We ran DFT (LDA) on CsCl-type GaRh (remark: without LO-TO splitting) and found that its top optical phonon is 198 cm⁻¹.

We ran RPA@r2SCAN on Na2TlNbO4 (space group I-42m) and found that its energy of formation is -2.12 eV per atom.

We ran DFT-r2SCAN on Sb₂SO₆ (space group C2/c) and found that its lowest optical phonon at the zone centre (negative if imaginary) is 44.54 cm⁻¹, its mean electronic relative permittivity is 3.889 and its long-wavelength refractive index (mean over directions) is 1.972.

When GaAl₂Lu₂N₅ (space group R3̄m) (uniaxial strain ∥ [11̄00]: -1.2%) is calculated with r2SCAN+D3(BJ)-ATM, the mean electronic relative permittivity is 7.063 and the long-wavelength refractive index (mean over directions) is 2.658.

When BaMnWO6 (space group P312) (+2% uniaxial strain along [11-20], other dimensions held) is calculated with PBEsol+U, the net moment is 0.33 μB per atom.

When Li2CaSnTe2Se2 (space group Fmm2) is calculated with PBEsol+SOC, the hole mass (harmonic mean over directions) is 0.470 m_e.

When Mg₆Ca₂SrN₆ (space group P3̄1m) is calculated with PET-OMAD-S (machine-learned potential), the mean lattice thermal conductivity at 300 K is 8.657 W/(m K), the lattice thermal conductivity across the c axis at 300 K is 9.207 W/(m K), the lattice thermal conductivity along the c axis at 300 K is 7.556 W/(m K) and the mean lattice thermal conductivity at 300 K with a single isotope of each element is 8.790 W/(m K).

When SnAlSc (space group Cmcm) is calculated with DFT-HSE06, the volume is 21.2 Å³ per atom.

We ran MACE-MPA-0 (machine-learned potential) on AuZn5 (space group P-62m) (-1% biaxial strain in the (0001) plane) (remark: without LO-TO splitting) and found that its top optical phonon is 156 cm⁻¹.

We ran AM05 on ZnCaSi₂ (space group R3̄m) and found that its volume is 19.2 Å³ per atom.

When Sc₂SbSe (space group R3̄m) is calculated with DFT-PBEsol, the resistivity times mean free path, ρλ (mean over directions) is 16.42 10⁻¹⁶ Ω m², the resistivity times mean free path, ρλ (in the basal plane) is 14.92 10⁻¹⁶ Ω m², the resistivity times mean free path, ρλ (along c) is 20.55 10⁻¹⁶ Ω m², the Poisson's ratio (Hill average) is 0.258, the longitudinal speed of sound in a polycrystal is 5.055 km/s and the transverse speed of sound in a polycrystal is 2.887 km/s.

We ran DFT-PBEsol on Zr2ScPt3Pd3In3 (space group Imm2) and found that its density of states within about 0.4 eV of the Fermi level is 0.547 states/eV per atom and its highest zone-centre vibration of the computed cell is 218.1 cm⁻¹.

When SnSi₄Ge₂C (space group Cm) is calculated with DFT-HSE06 (remark: doubtful: the cell isn't fully relaxed), the volume is 19.1 Å³ per atom.

We ran DFT-HSE06 on Ga₂Rb₂SiGe (space group P6̄m2) and found that its energy of formation is -0.14 eV per atom.

When Sn₂Hf₂Se₅S₃ (space group Cm) is calculated with TM (remark: doubtful), the mean electron mass is 0.53 electron masses.

We ran DFT-PBEsol on W₂MoN₆ (space group C222) (external pressure of 0.5 GPa) (remark: doubtful) and found that its static permittivity is 29.2.